An O atom (bonded to 2 In, 1 Ga and 1 Zn; 2.36 Å from the defect) at an O vacancy (charge 0; the missing O was bonded to 1 In, 1 Ga and 2 Zn; nearest metals Ga at 1.5 Å, Zn at 1.5 Å, In at 2.2 Å, Zn at 2.5 Å and Zn at 3.6 Å) in amorphous InGaZnO₄ generated with a cooling rate of 3 K/ps was studied in DFT-r2SCAN (remark: not checked against measurements; a learned potential made the glass; with the core hole its sign may differ), where its initial-state contribution to the O 1s binding energy shift from the average over O atoms in the defect-free film equals 0.23 eV and its O 1s binding energy shift without final-state effects, relative to the same atom in the absence of the defect equals 0.19 eV.